Compound; Symmetry; Case; Theory; Remark; Result
Mn3Se4; P63/m; spins alternating (0001) planes; MS0; -; "average DOS within approximately ±0.4 eV of the Fermi level 0.451 states/eV per atom; max. atomic spin moment m_s 4.035 μB"
Mn3Cu5; P2/m, No. 10; -; HSE06; -; "average DOS within approximately ±0.4 eV of the Fermi level 0.291 states/eV per atom; max. atomic spin moment m_s 4.140 μB"
K3NiO2; P42/mnm, No. 136; -3% biaxial (110) strain at constant perpendicular cell length; r2SCAN; doubtful: the average over energy may be far from the value at the Fermi level itself, and can even change the other way; average DOS within approximately ±0.4 eV of the Fermi level 0.467 states/eV per atom
RbCoGaF6; P-31m, No. 162; -; r2SCAN; -; "average DOS within approximately ±0.4 eV of the Fermi level 0.324 states/eV per atom; spin polarization around the Fermi energy -85.49 %; max. atomic spin moment m_s 2.818 μB; total-energy difference E − E(ordered P312) 116.0 meV atom⁻¹"
TaMo3S7Se; P3m1, No. 156; -; r2SCAN; -; average DOS within approximately ±0.4 eV of the Fermi level 0.183 states/eV per atom
ScAuAl; P-62c, No. 190; +1.6% biaxial (10-10) strain at constant perpendicular cell length; HSE06; -; "average DOS within approximately ±0.4 eV of the Fermi level 0.359 states/eV per atom; average in-plane stress (tensile positive) 3.808 GPa"
CoRh2Te2Se2; Imma; -; PBEsol; doubtful: the average over energy may be far from the value at the Fermi level itself, and can even change the other way; average DOS within approximately ±0.4 eV of the Fermi level 0.581 states/eV per atom
Sr2Bi2S7; Imma, No. 74; at a pressure of 2 GPa; PBEsol; doubtful; average DOS within approximately ±0.4 eV of the Fermi level 0.245 states/eV per atom